Simulation summary

Compound; Space group; Method; Remark; Formation energy [eV per atom]
MgInAl; No. 129; HSE06; doubtful: it includes the strain energy of another functional's geometry; 0.01